formula; symmetry; case; method; remark; result
ZrTiPt2Si4; Pm, No. 6; +0.75% biaxial strain parallel to (010); MS2; -; mean density of states in a window of roughly ±0.2 eV centred on EF 0.336 states/eV per atom
YPdZnAl; F-43m, No. 216; -; LDA+SOC; -; "mean density of states in a window of roughly ±0.2 eV centred on EF 0.429 states/eV per atom; ⟨vF⟩ 5.904 10⁵ m/s"
Mo2N; I4_1/amd, No. 141; -2.4% biaxial strain parallel to (001); GGA-PBEsol; -; "mean density of states in a window of roughly ±0.2 eV centred on EF 0.650 states/eV per atom; E_strain 27.17 meV/atom; half-trace of the in-plane stress tensor (compression negative) -16.16 GPa"
TaNbCN; P4/mmm, No. 123; -2.4% biaxial strain parallel to (001); LDA; -; "mean density of states in a window of roughly ±0.2 eV centred on EF 0.362 states/eV per atom; ⟨vF⟩ 8.890 10⁵ m/s"
rock salt NbN; -; -; r²SCAN; -; "mean density of states in a window of roughly ±0.2 eV centred on EF 0.475 states/eV per atom; ⟨vF⟩ 8.497 10⁵ m/s"
YLiSi; P-62m, No. 189; -1.2% biaxial strain parallel to (0001); GGA-PBEsol; doubtful; mean density of states in a window of roughly ±0.2 eV centred on EF 0.108 states/eV per atom
ZrTaSi4; F222; +3% uniaxial strain along [001]; GGA-PBEsol; -; "mean density of states in a window of roughly ±0.2 eV centred on EF 0.254 states/eV per atom; E_strain 14.89 meV/atom; axial stress under uniaxial loading (tensile positive) 10.27 GPa"
B2NAs; R3m, No. 160; lattice fixed to that of B2NP; LDA; -; mean density of states in a window of roughly ±0.2 eV centred on EF 0.069 states/eV per atom
gamma-Cu3Sn; -; -; GGA-PBEsol; -; "mean density of states in a window of roughly ±0.2 eV centred on EF 0.211 states/eV per atom; ⟨vF⟩ 12.42 10⁵ m/s; E − E(Pmmn) 62.80 meV/atom"
CeZrNi4; F-43m, No. 216; -; GGA-PBE; -; mean density of states in a window of roughly ±0.2 eV centred on EF 1.485 states/eV per atom
NbWS4; -; 2D sheet; WC; -; mean density of states in a window of roughly ±0.2 eV centred on EF 0.450 states/eV per atom
Ru2Rh; Cmcm, No. 63; -; r²SCAN; -; mean density of states in a window of roughly ±0.2 eV centred on EF 0.815 states/eV per atom
LiO; P4_2/mmc, No. 131; -; r²SCAN; doubtful: the k-mesh, or the interpolation on it, may be too coarse; mean density of states in a window of roughly ±0.2 eV centred on EF 0.140 states/eV per atom
Mo3CrN4; P2/m, No. 10; +3% equibiaxial strain in (001), other strain components zero; GGA-PBEsol; doubtful; "mean density of states in a window of roughly ±0.2 eV centred on EF 0.564 states/eV per atom; E_strain 40.22 meV/atom; half-trace of the in-plane stress tensor (compression negative) 21.65 GPa"
PdNi2; I4/mmm; -; GGA-PBEsol; -; "mean density of states in a window of roughly ±0.2 eV centred on EF 1.613 states/eV per atom; ⟨vF⟩ 2.620 10⁵ m/s; spin polarisation near the Fermi level -76.67 %; maximum local spin moment 0.720 μ_B; isotropically averaged Drude plasma energy 6.560 eV; intraband plasma energy for polarisation parallel to the basal plane 6.732 eV"
Fe2Pt2Cu3; I4/mmm, No. 139; -; GGA-PBEsol; -; "mean density of states in a window of roughly ±0.2 eV centred on EF 0.556 states/eV per atom; spin polarisation near the Fermi level -38.57 %; maximum local spin moment 2.866 μ_B"
PtSeTe; P3m1, No. 156; -; r2SCAN+rVV10; -; "mean density of states in a window of roughly ±0.2 eV centred on EF 0.287 states/eV per atom; ⟨vF⟩ 4.898 10⁵ m/s; G_Hill 34.25 GPa; modulus of elasticity (Hill average) 85.81 GPa; elastic constant C11 173.1 GPa; elastic constant C12 58.36 GPa"
Cd4SSeTe2; P4/mmm, No. 123; -; RPBE; -; mean density of states in a window of roughly ±0.2 eV centred on EF 0.249 states/eV per atom
antiperovskite Mn3AlN; Pm-3m, No. 221; -; GGA-PBEsol; -; "mean density of states in a window of roughly ±0.2 eV centred on EF 0.619 states/eV per atom; spin polarisation near the Fermi level -25.83 %; maximum local spin moment 0.931 μ_B"
TiVSi2; Pmmm; +3.6% shear strain between [100] and [010]; GGA-PBEsol; -; "mean density of states in a window of roughly ±0.2 eV centred on EF 0.705 states/eV per atom; ⟨vF⟩ 3.777 10⁵ m/s"
Sc2ZnSi; P4/mmm, No. 123; under 6 GPa pressure; r²SCAN; -; "mean density of states in a window of roughly ±0.2 eV centred on EF 0.554 states/eV per atom; ⟨vF⟩ 3.231 10⁵ m/s"
PtGe; F-43m, No. 216; -; GGA-PBE; -; "mean density of states in a window of roughly ±0.2 eV centred on EF 0.440 states/eV per atom; ⟨vF⟩ 9.128 10⁵ m/s"
PbCaZrNbO6; F-43m, No. 216; -; GGA-PBE; -; mean density of states in a window of roughly ±0.2 eV centred on EF 0.335 states/eV per atom
SnSeTe; P3m1, No. 156; lattice fixed to that of PtSeTe; r2SCAN+rVV10; -; "mean density of states in a window of roughly ±0.2 eV centred on EF 0.359 states/eV per atom; ⟨vF⟩ 8.487 10⁵ m/s; G_Hill 12.85 GPa; modulus of elasticity (Hill average) 37.33 GPa; elastic constant C11 163.4 GPa; elastic constant C12 101.0 GPa"